Relaxed structures from a DFT study of Rh on Hf's site in HfZrO4 (P21)

They can include metastable forms and reference structures, such as a clean host or a free molecule. Learned potentials proposed many of the starting structures, and made any amorphous part.

A periodic cell (Hf15O64RhZr16, charge -1), relaxed in r2SCAN with forces of up to 0.23 eV/Å left:
96
Lattice="-0.0046 0 10.5321 10.0993 0 5.2652 -0.0023 10.1551 5.266" pbc="T T T"
O 2.165 0.676 1.98
Zr 1.168 2.538 2.417
Zr 3.894 0.014 2.799
O 2.895 3.209 3.314
O 0.171 1.293 3.824
O 5.233 1.279 3.869
O 0.192 6.38 3.876
O 0.199 3.835 4.052
O 2.864 0.735 4.574
O 7.856 0.749 4.56
O 2.875 5.767 4.571
Hf 3.865 2.545 5.095
Hf 1.18 0.013 5.421
Hf 6.207 0.018 5.447
Hf 1.175 5.091 5.439
O 2.187 3.281 5.941
O 2.203 8.156 5.933
O 7.242 3.27 5.961
O 9.918 1.29 6.424
O 4.839 1.285 6.474
O 4.872 6.339 6.461
O 4.865 3.813 6.676
O 2.133 0.703 7.194
O 7.199 0.721 7.191
O 2.142 5.744 7.216
O 7.209 5.785 7.188
Zr 6.22 2.548 7.735
Zr 1.156 2.555 7.727
Zr 6.243 7.619 7.734
Zr 1.201 7.612 7.753
Zr 8.927 0.039 8.037
Zr 3.809 0.007 8.113
Zr 3.868 5.068 8.079
Zr 8.923 5.105 8.068
O 2.89 3.229 8.603
O 7.935 3.264 8.597
O 2.906 8.324 8.606
O 7.965 8.3 8.605
O 5.202 1.264 9.135
O 5.234 6.347 9.127
O 0.181 6.381 9.146
O 5.228 3.802 9.342
O 0.196 3.867 9.334
O 0.197 8.916 9.329
O 5.259 8.89 9.329
O 7.882 0.758 9.807
O 2.843 5.832 9.837
O 7.904 5.818 9.833
O 2.822 0.699 9.883
Hf 8.928 2.558 10.344
Hf 3.821 2.494 10.368
Hf 3.879 7.626 10.372
Hf 8.948 7.654 10.359
Hf 6.222 0.018 10.698
Hf 1.159 5.11 10.713
Hf 6.223 5.072 10.698
O 2.202 3.323 11.232
O 7.247 3.279 11.225
O 2.197 8.357 11.232
O 7.257 8.375 11.234
O 9.913 1.276 11.641
O 4.857 1.274 11.743
O 4.851 6.351 11.723
O 9.896 6.36 11.742
O 4.873 3.81 11.943
O 9.896 3.822 11.925
O 4.857 8.894 11.939
O 9.919 8.87 11.95
O 7.206 0.729 12.443
O 7.201 5.798 12.447
O 2.142 5.803 12.472
Zr 6.233 2.56 13.006
Zr 6.235 7.639 12.989
Zr 1.18 7.665 13.028
Zr 8.92 0.028 13.324
Zr 3.85 5.071 13.318
Zr 8.912 5.109 13.334
O 7.894 3.327 13.887
O 2.926 8.287 13.863
O 7.957 8.336 13.861
O 10.079 1.428 14.199
O 5.236 6.339 14.376
O 5.221 3.814 14.606
O 5.273 8.884 14.595
O 0.208 8.958 14.642
O 7.894 5.857 15.103
Hf 8.947 2.52 15.599
Hf 3.925 7.587 15.604
Hf 8.928 7.647 15.627
Hf 6.24 5.056 15.961
Rh 1.245 9.923 16.211
O 7.256 8.38 16.506
O 9.892 6.379 17.012
O 9.902 3.831 17.191
O 4.86 8.881 17.193
O 9.923 8.905 17.207

A periodic cell (Hf15O64RhZr16, charge +1, atomic moments summing to 1.9 μB), relaxed in r2SCAN with forces of up to 0.19 eV/Å left:
96
Lattice="-0.0046 0 10.5321 10.0993 0 5.2652 -0.0023 10.1551 5.266" pbc="T T T"
O 2.091 0.59 1.99
Zr 1.16 2.554 2.45
O 2.882 3.222 3.312
O 0.13 1.289 3.802
O 5.225 1.278 3.857
O 0.189 6.4 3.877
O 0.196 3.838 4.047
O 2.833 0.752 4.544
O 7.854 0.764 4.538
O 2.855 5.804 4.562
Hf 3.859 2.549 5.092
Hf 1.171 0.006 5.424
Hf 6.228 0.02 5.423
Hf 1.161 5.103 5.434
O 2.19 3.306 5.941
O 2.189 8.254 5.945
O 7.231 3.263 5.965
O 9.989 1.25 6.347
O 4.84 1.261 6.445
O 4.872 6.329 6.459
O 4.859 3.798 6.678
O 2.149 0.723 7.212
O 7.204 0.731 7.18
O 2.154 5.78 7.197
O 7.218 5.798 7.176
Zr 6.219 2.54 7.73
Zr 1.151 2.578 7.712
Zr 6.256 7.612 7.732
Zr 1.198 7.589 7.799
Zr 8.883 0.017 8.071
Zr 3.867 5.072 8.06
Zr 8.922 5.108 8.064
Zr 3.91 10.136 8.094
O 2.875 3.225 8.634
O 7.917 3.283 8.601
O 2.904 8.307 8.62
O 7.974 8.318 8.613
O 5.06 1.261 9.133
O 5.23 6.347 9.12
O 0.182 6.371 9.159
O 5.245 3.817 9.334
O 0.183 3.864 9.323
O 5.253 8.888 9.333
O 0.187 8.904 9.36
O 7.821 0.786 9.792
O 2.843 5.811 9.836
O 7.91 5.848 9.828
O 2.55 0.633 9.918
Hf 8.908 2.568 10.339
Hf 3.882 2.612 10.386
Hf 3.878 7.6 10.369
Hf 8.948 7.66 10.36
Hf 6.187 0.013 10.7
Hf 1.159 5.084 10.709
Hf 6.243 5.098 10.689
O 2.192 3.284 11.242
O 7.228 3.287 11.226
O 2.227 8.382 11.252
O 7.284 8.394 11.251
O 9.901 1.272 11.624
O 4.751 1.252 11.721
O 4.86 6.351 11.729
O 9.897 6.385 11.754
O 4.851 3.814 11.915
O 9.883 3.837 11.913
O 4.88 8.882 11.932
O 9.977 8.908 11.967
O 7.159 0.746 12.432
O 7.204 5.8 12.444
O 2.146 5.801 12.459
Zr 6.224 2.57 13.005
Zr 1.194 7.645 13.023
Zr 6.251 7.62 12.998
Zr 8.893 0.04 13.293
Zr 3.848 5.084 13.326
Zr 8.913 5.114 13.336
Zr 3.844 10.108 13.261
O 7.877 3.33 13.888
O 2.919 8.304 13.878
O 7.966 8.335 13.874
O 10.063 1.439 14.167
O 5.228 6.348 14.385
O 5.208 3.818 14.595
O 5.26 8.886 14.586
O 0.222 9.021 14.685
O 7.885 5.862 15.099
Hf 8.929 2.531 15.572
Hf 3.927 7.581 15.61
Hf 8.922 7.632 15.658
Hf 6.239 5.049 15.96
Rh 1.237 9.978 16.207
O 7.257 8.407 16.508
O 9.9 6.356 17.013
O 9.888 3.795 17.193
O 4.859 8.869 17.198
O 9.938 8.894 17.232

A periodic cell (Hf15O64RhZr16, charge +3, atomic moments summing to 1.8 μB), relaxed in r2SCAN with forces of up to 0.18 eV/Å left:
96
Lattice="-0.0046 0 10.5321 10.0993 0 5.2652 -0.0023 10.1551 5.266" pbc="T T T"
O 2.099 0.677 1.874
Zr 1.196 2.563 2.499
O 2.895 3.256 3.348
O 0.143 1.277 3.86
O 5.225 1.269 3.861
O 0.181 6.386 3.861
O 0.201 3.829 4.066
O 2.805 0.766 4.524
O 7.906 0.757 4.551
O 2.84 5.851 4.552
Hf 3.885 2.547 5.099
Hf 6.235 0.008 5.418
Hf 1.17 5.104 5.433
O 2.161 8.497 5.921
O 2.219 3.318 5.992
O 7.247 3.278 5.982
O 9.96 1.221 6.427
O 4.858 1.257 6.445
O 4.87 6.343 6.458
O 4.868 3.798 6.678
O 2.176 0.733 7.219
O 7.222 0.734 7.18
O 7.226 5.804 7.178
O 2.184 5.871 7.154
Zr 6.217 2.538 7.747
Zr 1.191 2.579 7.721
Zr 6.248 7.617 7.726
Zr 1.157 7.614 7.788
Zr 3.87 5.092 8.044
Zr 8.874 0 8.112
Zr 8.92 5.088 8.062
Zr 3.888 10.141 8.078
O 7.921 3.269 8.628
O 2.881 8.33 8.581
O 7.982 8.334 8.602
O 2.876 3.237 8.652
O 5.086 1.26 9.135
O 0.182 6.345 9.131
O 5.227 6.346 9.112
O 0.215 1.261 9.189
O 0.183 3.805 9.323
O 5.252 3.82 9.333
O 5.243 8.892 9.316
O 0.185 8.889 9.36
O 7.845 0.775 9.824
O 2.836 5.819 9.811
O 7.902 5.839 9.823
O 2.637 0.619 9.858
Hf 3.881 7.6 10.347
Hf 3.912 2.624 10.393
Hf 8.922 2.56 10.364
Hf 8.919 7.618 10.357
Hf 1.18 5.055 10.694
Hf 6.236 5.09 10.692
Hf 1.159 10.15 10.712
O 7.247 3.286 11.249
O 2.234 8.389 11.235
O 7.274 8.378 11.238
O 2.208 3.275 11.258
O 4.778 1.258 11.724
O 4.859 6.351 11.723
O 9.902 6.39 11.745
O 9.896 1.28 11.759
O 4.86 3.811 11.924
O 9.918 3.835 11.924
O 4.895 8.874 11.914
O 9.946 8.941 11.907
O 2.165 5.78 12.435
O 7.204 5.787 12.449
O 7.168 0.704 12.458
Zr 6.226 2.547 13.007
Zr 1.215 7.598 12.986
Zr 6.251 7.609 12.991
Zr 3.892 10.094 13.248
Zr 8.901 0.017 13.325
Zr 3.869 5.096 13.331
Zr 8.911 5.092 13.325
O 7.945 3.232 13.875
O 2.916 8.301 13.871
O 7.972 8.316 13.866
O 5.229 6.359 14.402
O 5.244 3.814 14.593
O 5.26 8.885 14.581
O 0.226 8.961 14.646
O 7.895 5.815 15.09
Hf 8.907 2.546 15.613
Hf 3.925 7.6 15.602
Hf 8.921 7.596 15.657
Hf 6.231 5.069 15.975
Rh 1.133 10.094 16.037
Hf 6.198 10.152 15.974
O 7.249 8.374 16.493
O 9.916 6.317 16.991
O 9.895 3.746 17.21
O 4.847 8.871 17.184
O 9.936 8.874 17.233

A periodic cell (Hf15O64RhZr16, charge -3), relaxed in r2SCAN with forces of up to 0.12 eV/Å left:
96
Lattice="-0.0046 0 10.5321 10.0993 0 5.2652 -0.0023 10.1551 5.266" pbc="T T T"
O 2.209 0.774 1.929
Zr 1.187 2.529 2.398
Zr 3.869 0.012 2.781
O 2.895 3.212 3.357
O 0.225 1.288 3.88
O 5.236 1.266 3.858
O 0.206 6.357 3.886
O 0.188 3.837 4.064
O 2.871 0.726 4.568
O 7.871 0.766 4.562
O 2.897 5.7 4.55
Hf 3.88 2.534 5.091
Hf 1.165 0.036 5.422
Hf 1.19 5.09 5.441
O 2.191 3.235 5.948
O 7.265 3.275 5.969
O 2.196 7.926 5.983
O 4.846 1.269 6.461
O 4.847 6.322 6.451
O 9.656 1.324 6.624
O 4.873 3.794 6.685
O 7.14 0.648 7.219
O 2.145 0.708 7.195
O 7.198 5.775 7.193
O 2.094 5.613 7.262
Zr 6.251 2.528 7.731
Zr 1.192 2.576 7.737
Zr 1.168 7.648 7.661
Zr 6.21 7.624 7.722
Zr 3.863 0.01 8.088
Zr 3.862 5.077 8.076
Zr 8.925 5.111 8.083
O 2.911 3.245 8.627
O 7.949 3.252 8.597
O 7.868 8.334 8.621
O 2.871 8.364 8.605
O 0.086 1.351 9.012
O 5.288 1.274 9.134
O 0.161 6.396 9.141
O 5.229 6.355 9.117
O 0.242 3.872 9.339
O 0.175 8.924 9.328
O 5.226 8.894 9.317
O 5.236 3.816 9.359
O 7.914 0.735 9.837
O 2.972 0.769 9.784
O 7.91 5.819 9.823
O 2.834 5.891 9.809
Hf 3.832 2.527 10.378
Hf 8.956 2.543 10.353
Hf 3.849 7.647 10.354
Hf 8.993 7.687 10.372
Hf 6.216 0.01 10.684
Rh 1.208 0.951 10.711
Hf 6.245 5.075 10.704
Hf 1.175 5.176 10.734
Hf 6.226 10.143 10.704
O 7.29 3.274 11.225
O 7.221 8.34 11.21
O 2.173 8.39 11.226
O 2.43 3.631 11.379
O 4.872 1.285 11.731
O 9.903 1.289 11.713
O 4.844 6.334 11.687
O 9.885 6.311 11.725
O 9.916 3.805 11.935
O 4.839 8.875 11.913
O 4.983 3.808 11.987
O 9.793 8.784 11.998
O 7.194 0.693 12.444
O 7.218 5.79 12.452
O 2.14 5.928 12.484
Zr 6.272 2.534 13.02
Zr 6.208 7.616 12.98
Zr 1.137 7.729 13.043
Zr 3.795 5.024 13.251
Zr 8.938 5.108 13.33
Zr 8.931 10.139 13.317
O 7.956 3.286 13.881
O 2.906 8.322 13.865
O 7.89 8.296 13.9
O 5.215 6.313 14.343
O 0.105 8.872 14.483
O 5.25 3.786 14.618
O 5.258 8.887 14.574
O 7.895 5.811 15.109
Hf 8.974 2.545 15.623
Hf 3.853 7.566 15.586
Hf 8.912 7.647 15.614
Hf 6.221 5.057 15.957
O 7.222 8.347 16.497
O 9.867 6.405 17.032
O 9.87 8.928 17.139
O 9.962 3.868 17.168
O 4.834 8.884 17.176
Zr 8.916 10.14 18.607

A periodic cell (Hf15O64RhZr16, charge -2, atomic moments summing to 1 μB), relaxed in r2SCAN:
96
Lattice="-0.0046 0 10.5321 10.0993 0 5.2652 -0.0023 10.1551 5.266" pbc="T T T"
O 2.174 0.762 1.943
Zr 1.143 2.555 2.418
Zr 3.858 0.027 2.773
O 2.9 3.202 3.308
O 0.213 1.303 3.893
O 5.228 1.274 3.854
O 0.206 6.388 3.887
O 0.196 3.856 4.064
O 2.87 0.721 4.573
O 7.865 0.753 4.572
O 2.919 5.68 4.57
Hf 3.857 2.544 5.082
Hf 1.169 0.035 5.425
Hf 6.207 0.009 5.441
Hf 1.193 5.117 5.46
O 2.173 3.251 5.932
O 2.175 7.825 5.948
O 7.243 3.271 5.966
O 4.83 1.282 6.461
O 4.867 6.326 6.467
O 9.694 1.422 6.64
O 4.867 3.802 6.678
O 2.128 0.699 7.198
O 7.135 0.665 7.22
O 7.21 5.793 7.192
O 2.081 5.612 7.291
Zr 6.234 2.537 7.735
Zr 1.157 2.572 7.736
Zr 1.179 7.619 7.719
Zr 6.235 7.631 7.73
Zr 8.94 0.06 8.04
Zr 3.835 0.013 8.095
Zr 3.864 5.057 8.081
Zr 8.927 5.127 8.082
O 2.906 3.205 8.602
O 7.936 3.281 8.607
O 2.891 8.337 8.588
O 7.962 8.318 8.602
O 0.013 1.426 8.993
O 5.232 1.277 9.131
O 5.236 6.352 9.12
O 0.177 6.394 9.156
O 5.229 3.808 9.347
O 0.2 3.876 9.337
O 0.189 8.934 9.316
O 5.255 8.889 9.313
O 2.899 0.704 9.834
O 7.894 0.769 9.814
O 2.856 5.837 9.844
O 7.907 5.838 9.837
Hf 3.829 2.497 10.367
Hf 8.941 2.574 10.357
Hf 3.877 7.631 10.354
Hf 8.981 7.688 10.357
Hf 6.222 0.016 10.686
Hf 1.157 5.135 10.714
Hf 6.232 5.08 10.695
O 2.2 3.334 11.223
O 7.253 3.285 11.228
O 2.19 8.361 11.219
O 7.255 8.362 11.218
O 4.87 1.272 11.73
O 9.9 1.294 11.689
O 4.854 6.351 11.711
O 9.861 6.361 11.755
O 4.881 3.801 11.945
O 9.892 3.829 11.928
O 4.851 8.884 11.914
O 9.923 8.904 11.914
O 7.21 0.719 12.445
O 2.145 5.811 12.474
O 7.19 5.785 12.459
Zr 6.241 2.552 13.009
Zr 6.238 7.642 12.979
Zr 1.173 7.686 13.011
Zr 8.937 0.041 13.334
Zr 3.849 5.06 13.307
Zr 8.911 5.113 13.34
O 7.9 3.319 13.891
O 2.937 8.273 13.856
O 7.957 8.314 13.855
O 5.241 6.338 14.374
O 5.235 3.806 14.605
O 0.236 8.942 14.559
O 5.281 8.893 14.573
O 7.898 5.846 15.115
Hf 8.952 2.528 15.629
Hf 3.909 7.556 15.592
Hf 8.925 7.661 15.618
Hf 6.236 5.055 15.966
Rh 1.351 9.918 16.116
O 7.239 8.373 16.496
O 9.894 6.415 17.019
O 9.926 3.899 17.186
O 4.834 8.877 17.173
O 9.905 8.928 17.176

A periodic cell (Hf15O64RhZr16, atomic moments summing to 1 μB), relaxed in r2SCAN with forces of up to 0.19 eV/Å left:
96
Lattice="-0.0046 0 10.5321 10.0993 0 5.2652 -0.0023 10.1551 5.266" pbc="T T T"
O 2.168 0.674 1.955
Zr 1.182 2.538 2.436
O 2.889 3.228 3.324
O 0.152 1.285 3.808
O 5.23 1.276 3.863
O 0.189 6.385 3.876
O 0.198 3.831 4.055
O 2.847 0.749 4.553
O 7.861 0.751 4.551
O 2.859 5.806 4.569
Hf 3.866 2.545 5.098
Hf 1.179 0.008 5.418
Hf 6.219 0.016 5.436
Hf 1.169 5.095 5.435
O 2.197 3.302 5.947
O 7.238 3.263 5.965
O 2.213 8.28 5.959
O 9.984 1.243 6.369
O 4.843 1.27 6.463
O 4.874 6.333 6.462
O 4.866 3.804 6.682
O 2.146 0.715 7.19
O 7.214 0.727 7.183
O 2.158 5.782 7.197
O 7.215 5.785 7.185
Zr 6.218 2.538 7.738
Zr 1.159 2.564 7.718
Zr 6.251 7.611 7.737
Zr 1.196 7.601 7.78
Zr 8.91 0.016 8.051
Zr 3.866 5.065 8.073
Zr 8.923 5.097 8.07
Zr 3.897 10.153 8.07
O 2.882 3.22 8.623
O 7.923 3.269 8.604
O 2.904 8.319 8.616
O 7.974 8.304 8.61
O 5.138 1.253 9.133
O 5.231 6.339 9.124
O 0.18 6.371 9.15
O 5.229 3.797 9.347
O 0.19 3.859 9.33
O 0.196 8.903 9.342
O 5.26 8.883 9.336
O 7.861 0.765 9.8
O 2.838 5.826 9.832
O 7.907 5.829 9.834
O 2.712 0.688 9.904
Hf 8.919 2.558 10.342
Hf 3.844 2.533 10.39
Hf 3.881 7.614 10.371
Hf 8.952 7.655 10.36
Hf 6.215 0.011 10.7
Hf 1.162 5.093 10.712
Hf 6.232 5.077 10.694
O 2.2 3.318 11.24
O 7.244 3.282 11.23
O 2.214 8.368 11.243
O 7.275 8.384 11.245
O 9.912 1.274 11.637
O 4.84 1.265 11.733
O 4.856 6.348 11.725
O 9.901 6.372 11.748
O 4.861 3.806 11.935
O 9.894 3.828 11.923
O 4.866 8.889 11.943
O 9.963 8.893 11.942
O 7.2 0.733 12.438
O 7.201 5.795 12.448
O 2.148 5.803 12.465
Zr 6.229 2.557 13.003
Zr 6.241 7.627 12.993
Zr 1.188 7.653 13.024
Zr 8.912 0.023 13.309
Zr 3.852 5.078 13.325
Zr 8.91 5.107 13.335
Zr 3.814 10.138 13.329
O 7.894 3.317 13.891
O 2.921 8.296 13.88
O 7.966 8.33 13.865
O 10.091 1.418 14.199
O 5.232 6.343 14.383
O 5.219 3.814 14.604
O 5.268 8.879 14.597
O 0.228 8.982 14.653
O 7.891 5.853 15.103
Hf 8.935 2.522 15.586
Hf 3.929 7.589 15.613
Hf 8.928 7.633 15.644
Hf 6.241 5.051 15.965
Rh 1.248 9.98 16.176
O 7.26 8.384 16.508
O 9.896 6.358 17.014
O 9.894 3.793 17.196
O 4.869 8.874 17.2
O 9.93 8.895 17.212

A periodic cell (Hf15O64RhZr16, charge +2, atomic moments summing to 2.8 μB), relaxed in r2SCAN with forces of up to 0.15 eV/Å left:
96
Lattice="-0.0046 0 10.5321 10.0993 0 5.2652 -0.0023 10.1551 5.266" pbc="T T T"
O 2.093 0.593 1.987
Zr 1.169 2.562 2.461
O 2.879 3.235 3.316
O 0.112 1.283 3.764
O 5.233 1.28 3.864
O 0.194 6.425 3.88
O 0.2 3.842 4.042
O 2.825 0.762 4.536
O 7.862 0.758 4.54
O 2.847 5.836 4.559
Hf 3.861 2.55 5.096
Hf 6.226 0.025 5.426
Hf 1.166 5.099 5.434
O 2.198 3.319 5.945
O 7.231 3.258 5.967
O 2.218 8.347 5.954
O 10.03 1.212 6.273
O 4.841 1.26 6.448
O 4.883 6.326 6.457
O 4.862 3.793 6.68
O 2.152 0.726 7.215
O 7.213 0.739 7.176
O 2.161 5.803 7.186
O 7.23 5.806 7.174
Zr 6.221 2.541 7.736
Zr 1.147 2.576 7.702
Zr 6.265 7.609 7.734
Zr 1.181 7.559 7.851
Zr 3.867 5.068 8.053
Zr 8.927 5.104 8.061
Zr 3.925 10.143 8.104
O 2.867 3.23 8.637
O 7.911 3.297 8.604
O 2.895 8.325 8.601
O 7.986 8.323 8.62
O 5.045 1.255 9.135
O 5.229 6.343 9.114
O 0.168 6.355 9.166
O 5.242 3.816 9.329
O 0.181 3.859 9.318
O 5.254 8.888 9.329
O 0.175 8.89 9.392
O 7.807 0.789 9.79
O 2.828 5.826 9.819
O 7.91 5.849 9.827
O 2.527 0.657 9.923
Hf 8.905 2.568 10.331
Hf 3.886 2.623 10.382
Hf 3.885 7.591 10.359
Hf 8.921 7.642 10.373
Hf 6.179 0.017 10.703
Hf 1.162 5.065 10.704
Hf 6.241 5.088 10.686
Hf 1.173 10.152 10.693
O 2.192 3.275 11.245
O 7.228 3.286 11.229
O 2.243 8.383 11.25
O 7.287 8.406 11.264
O 9.903 1.262 11.598
O 4.74 1.253 11.726
O 4.86 6.35 11.723
O 9.908 6.387 11.755
O 4.849 3.816 11.914
O 9.88 3.833 11.907
O 4.88 8.879 11.928
O 9.991 8.889 12.007
O 7.152 0.752 12.433
O 2.154 5.796 12.449
O 7.205 5.807 12.435
Zr 6.217 2.577 13.002
Zr 1.217 7.615 12.999
Zr 6.249 7.615 12.992
Zr 3.85 10.108 13.244
Zr 8.877 0.046 13.275
Zr 3.853 5.083 13.326
Zr 8.901 5.106 13.328
Zr 8.852 10.145 13.362
O 7.869 3.335 13.891
O 2.9 8.322 13.907
O 7.96 8.324 13.886
O 10.047 1.442 14.139
O 5.232 6.348 14.382
O 5.203 3.822 14.595
O 5.267 8.886 14.579
O 0.217 9.059 14.751
O 7.884 5.853 15.097
Hf 8.921 2.534 15.55
Hf 3.974 7.57 15.594
Hf 8.911 7.616 15.676
Hf 6.249 5.037 15.965
Rh 1.223 9.965 16.218
O 7.26 8.418 16.521
O 9.908 6.337 17.009
O 9.884 3.765 17.192
O 4.851 8.865 17.189
O 9.953 8.879 17.265

A periodic cell (Hf15O64RhZr16, charge -5), relaxed in r2SCAN with forces of up to 0.20 eV/Å left:
96
Lattice="-0.0046 0 10.5321 10.0993 0 5.2652 -0.0023 10.1551 5.266" pbc="T T T"
Zr 1.153 2.635 2.384
O 2.833 3.342 3.391
O 0.258 1.326 3.838
O 5.238 1.287 3.856
O 0.18 6.363 3.899
O 0.163 3.87 4.096
O 2.835 0.713 4.479
O 7.862 0.742 4.58
O 2.925 5.706 4.599
Hf 3.844 2.522 5.044
Hf 1.159 0.043 5.386
Hf 6.178 0.002 5.415
Hf 1.196 5.127 5.48
O 1.934 7.7 5.751
O 2.185 3.247 5.952
O 7.23 3.266 5.958
O 4.81 1.278 6.454
O 4.816 6.329 6.494
O 9.78 1.425 6.6
O 4.858 3.804 6.707
O 2.138 0.704 7.121
O 7.154 0.675 7.186
O 7.173 5.754 7.21
O 2.085 5.628 7.292
Zr 1.158 7.682 7.635
Zr 6.21 2.534 7.748
Zr 1.198 2.545 7.759
Zr 6.23 7.605 7.77
Zr 3.748 10.02 7.931
Zr 8.979 0.062 7.972
Zr 3.831 0.035 8.114
Zr 3.843 5.067 8.13
Zr 8.902 5.13 8.107
O 2.883 3.271 8.636
O 7.929 3.261 8.6
O 2.941 8.134 8.614
O 7.885 8.334 8.633
O 5.274 1.255 9.103
O 5.241 6.33 9.172
O 0.146 6.419 9.163
O 5.221 8.88 9.322
O 0.163 8.957 9.287
O 5.207 3.788 9.4
O 0.172 3.892 9.368
O 2.808 0.874 9.638
O 7.945 0.768 9.801
O 7.868 5.814 9.846
O 2.852 5.828 9.887
Hf 8.946 2.566 10.361
Hf 3.863 7.624 10.383
Hf 8.965 7.686 10.367
Hf 3.713 2.427 10.475
Hf 6.2 5.054 10.729
Hf 1.121 5.21 10.717
O 7.282 3.301 11.234
O 2.179 3.536 11.213
O 7.164 8.314 11.195
O 2.158 8.365 11.204
O 5.019 1.261 11.636
O 9.921 1.296 11.661
O 4.826 6.335 11.749
O 9.826 6.297 11.757
O 4.827 8.891 11.915
O 4.884 3.791 12.023
O 9.919 3.799 11.969
O 9.651 8.785 11.952
O 2.591 1.374 12.244
O 7.269 0.711 12.436
O 7.174 5.79 12.488
O 2.109 5.866 12.506
Zr 6.23 2.499 13.01
Zr 1.131 7.723 13.044
Zr 6.21 7.652 12.989
Zr 8.963 0.016 13.349
Zr 3.825 5.099 13.341
Zr 8.909 5.1 13.35
O 2.926 8.284 13.839
O 7.886 3.305 13.888
O 7.864 8.353 13.913
O 10.09 1.442 14.239
O 5.225 6.369 14.415
O 0.121 8.879 14.471
O 5.211 3.817 14.633
O 5.234 8.91 14.584
O 7.877 5.833 15.13
Hf 8.942 2.519 15.627
Hf 8.922 7.678 15.596
Hf 3.831 7.621 15.651
Hf 6.284 10.142 15.928
Hf 6.194 5.07 15.98
O 7.277 8.338 16.522
Rh 2.125 9.701 16.658
O 9.84 6.45 17.057
O 9.892 8.952 17.126
O 9.888 3.935 17.193
O 4.987 8.834 17.197

A periodic cell (Hf15O64RhZr16, charge -4, atomic moments summing to 1 μB), relaxed in r2SCAN with forces of up to 0.18 eV/Å left:
96
Lattice="-0.0046 0 10.5321 10.0993 0 5.2652 -0.0023 10.1551 5.266" pbc="T T T"
Zr 1.138 2.64 2.397
O 2.836 3.331 3.383
O 0.255 1.308 3.839
O 5.226 1.281 3.837
O 0.185 6.364 3.907
O 0.162 3.86 4.091
O 2.839 0.71 4.483
O 7.861 0.745 4.578
O 2.909 5.713 4.596
Hf 3.844 2.526 5.046
Hf 1.163 0.042 5.399
Hf 6.187 0.002 5.418
Hf 1.189 5.112 5.474
O 2.18 3.242 5.949
O 1.996 7.719 5.858
O 7.232 3.264 5.957
O 4.818 1.274 6.446
O 4.816 6.321 6.492
O 9.786 1.413 6.607
O 4.854 3.797 6.701
O 2.144 0.703 7.143
O 7.157 0.679 7.188
O 7.172 5.758 7.211
O 2.06 5.604 7.304
Zr 6.217 2.536 7.741
Zr 1.118 7.611 7.707
Zr 1.184 2.553 7.757
Zr 6.228 7.607 7.766
Zr 3.78 10.078 7.935
Zr 8.971 0.057 7.978
Zr 3.844 0.035 8.107
Zr 3.843 5.058 8.115
Zr 8.896 5.132 8.11
O 2.889 3.25 8.635
O 7.924 3.267 8.606
O 2.9 8.222 8.575
O 7.889 8.331 8.636
O -0.002 1.434 8.98
O 5.275 1.264 9.102
O 5.223 6.338 9.158
O 0.127 6.4 9.161
O 0.179 8.938 9.294
O 5.215 8.886 9.319
O 5.201 3.801 9.395
O 0.173 3.885 9.365
O 2.841 0.869 9.691
O 7.944 0.76 9.802
O 7.869 5.83 9.847
O 2.825 5.862 9.856
Hf 8.94 2.56 10.363
Hf 3.856 7.635 10.366
Hf 8.98 7.693 10.372
Hf 3.743 2.474 10.467
Hf 6.2 5.066 10.721
Hf 1.12 5.197 10.723
O 7.275 3.303 11.233
O 2.185 3.528 11.221
O 7.201 8.34 11.214
O 2.162 8.368 11.205
O 5.002 1.263 11.646
O 9.922 1.294 11.667
O 4.819 6.345 11.732
O 9.82 6.294 11.761
O 4.832 8.89 11.917
O 4.876 3.794 12.009
O 9.905 3.796 11.96
O 9.758 8.79 11.976
O 2.552 1.325 12.266
O 7.263 0.714 12.433
O 7.162 5.787 12.486
O 2.108 5.861 12.5
Zr 6.23 2.509 13.007
Zr 1.133 7.719 13.038
Zr 6.213 7.651 12.989
Zr 3.82 5.097 13.338
Zr 8.886 5.081 13.348
Zr 8.961 0.017 13.351
O 2.921 8.284 13.846
O 7.888 3.297 13.89
O 7.884 8.345 13.902
O 5.219 6.366 14.407
O 0.134 8.878 14.481
O 5.213 3.815 14.627
O 5.249 8.908 14.578
O 7.87 5.834 15.128
Hf 8.948 2.51 15.633
Hf 3.855 7.607 15.639
Hf 8.908 7.674 15.609
Hf 6.276 10.15 15.928
Hf 6.196 5.062 15.98
O 7.261 8.342 16.518
Rh 2.138 9.736 16.49
O 9.841 6.444 17.053
O 9.888 8.948 17.13
O 9.884 3.929 17.194
O 4.956 8.835 17.196
